First-principles data

CoFe₂Ni₃(112̄0) [P3̄m1], 6.2 Å thick by MACE-MPA-0 (machine-learned potential) → surface energy per unit area 2.50 J m⁻²
LaPt3Al2 [Cmcm], (110) surface, 12.7 Å film by MACE-MPA-0 (machine-learned potential) → surface energy per unit area 1.30 J m⁻²
BeCu₂I₄(101) [I4̄2m], 10.5 Å thick by LDA (remark: doubtful: it includes the strain energy of another functional's geometry) → surface energy per unit area 0.21 J m⁻²
Ag₂F₅Zn(001) [Cmcm], 5.3 Å thick by PBEsol → surface energy per unit area 0.28 J m⁻²
BaMg₂Si₂(100) [I4/mmm], 13.8 Å thick by r2SCAN+SOC → surface energy per unit area 0.95 J m⁻²
CdSTe₂Zn₂(100) [I4̄m2], 4.2 Å thick by PET-OMAD-S (machine-learned potential) → surface energy per unit area 0.25 J m⁻²
Cl₂KTl(112̄0) [R3m], 4.3 Å thick by r2SCAN+SOC (remark: doubtful: it includes the strain energy of another functional's geometry) → surface energy per unit area 0.16 J m⁻²
Ag2HgSI2 [Cmc21], (100) surface, 13.6 Å film by r2SCAN → surface energy per unit area 0.16 J m⁻²
FeGe₂RuSr(100) [I4̄m2], 8.2 Å thick by HSE06 (remark: doubtful: it includes the strain energy of another functional's geometry) → surface energy per unit area 1.18 J m⁻²
Ni₂Se₃(0001) [R3̄c], 5.2 Å thick by r2SCAN (remark: doubtful: it includes the strain energy of another functional's geometry) → surface energy per unit area 0.43 J m⁻²
HNaS(112̄0) [R3m], 6.6 Å thick by PBEsol → surface energy per unit area 0.27 J m⁻²
Ag₅Cu₄(100) [Fmm2], 7.8 Å thick by LDA (remark: doubtful: it includes the strain energy of another functional's geometry) → surface energy per unit area 1.70 J m⁻²
TiW₃(0001) [R3̄m], 5.5 Å thick by r2SCAN → surface energy per unit area 3.50 J m⁻²
B2 SbTh(110), 16.2 Å thick by PET-MAD-S 1.6 (machine-learned potential) → surface energy per unit area 0.76 J m⁻²
Mg3RhAg2 [P-3m1], (10-10) surface, 7.8 Å film by r2SCAN+D3(BJ)-ATM → surface energy per unit area 1.47 J m⁻²
L21 GaRu₂V(110), 8.4 Å thick by LDA (remark: doubtful: it includes the strain energy of another functional's geometry) → surface energy per unit area 2.77 J m⁻²
OS₂Yb₂(010) [P2₁/c], 13.4 Å thick by HSE06 (remark: doubtful: it includes the strain energy of another functional's geometry) → surface energy per unit area 1.18 J m⁻²
CdMgS₂(112̄0) [R3m], 6.1 Å thick by HSE06 → surface energy per unit area 0.53 J m⁻²
SrLaGa2 [P21/m], (010) surface, 4.3 Å film by r2SCAN → surface energy per unit area 0.85 J m⁻²
alpha-Bi₂Rh(001), 6.2 Å thick by PBEsol → surface energy per unit area 0.30 J m⁻²
AgAuBaGe₂(100) [I4̄m2], 6.9 Å thick by r2SCAN → surface energy per unit area 0.81 J m⁻²
PbBrI [Pnma], (010) surface, 11.2 Å film by HSEsol (remark: doubtful: it includes the strain energy of another functional's geometry) → surface energy per unit area 0.22 J m⁻²
α-cristobalite O₂Si(101) [P4₁2₁2], 8.2 Å thick by HSE06 → surface energy per unit area 1.16 J m⁻² [observed: O2Si (amorphous): mean surface energy 0.259 J/m² (296 K, surface enthalpy, dried precipitated silica gel, heat of solution calorimetry)]
InMg₂PtSr(100) [I4mm], 6.6 Å thick by r2SCAN+SOC (remark: doubtful: it includes the strain energy of another functional's geometry) → surface energy per unit area 0.86 J m⁻²
MoNi₂Si₃(112̄0) [R3m], 5.6 Å thick by r2SCAN → surface energy per unit area 1.96 J m⁻²
InPt₄Sc₃(101̄0) [R3̄m], 6.6 Å thick by HSE06 (remark: doubtful: it includes the strain energy of another functional's geometry) → surface energy per unit area 1.42 J m⁻²
AlBi₂O₆Sc(010) [P2₁/c], 11.2 Å thick by r2SCAN → surface energy per unit area 1.00 J m⁻²
D1a MoNi₄(101), 8.9 Å thick by AM05 (remark: doubtful: it includes the strain energy of another functional's geometry) → surface energy per unit area 3.42 J m⁻²
BaZn2Al [R3m], (11-20) surface, 8.7 Å film by r2SCAN+D4 (remark: doubtful: it includes the strain energy of another functional's geometry) → surface energy per unit area 0.71 J m⁻²
Nb₂Ti₃(001) [I4/mmm], 14.5 Å thick by HSE06 (remark: doubtful: it includes the strain energy of another functional's geometry) → surface energy per unit area 1.77 J m⁻²
Mo₃Ta₂(101) [P4/mmm], 12.5 Å thick by r2SCAN → surface energy per unit area 3.51 J m⁻²
C₂KRb(010) [Pnma], 14.3 Å thick by HISS (remark: doubtful: it includes the strain energy of another functional's geometry) → surface energy per unit area 0.26 J m⁻²